AlN(0001) with its top Al layer fully capped by NH<sub>2</sub> and NH<sub>3</sub> in a 3:1 ratio, surface N atom (bonded to 2 H and Al, and to Al of the adsorbate; donating an H bond to N; level with the adsorbate-free surface's top heavy atom; one of 3 alike) beside intact adsorbed AlCl3, coverage 1.00 per nm²; r²SCAN+rVV10 (remark: the slab has an unscreened polarization field); shortest bond length N-H 1.01 Å; longest bond length N-H 1.02 Å; bond length N-Al 1.89 Å; bond length N-Al (to the adsorbate) 2.05 Å; hydrogen-bond length from H to its acceptor (donated to N) 2.37 Å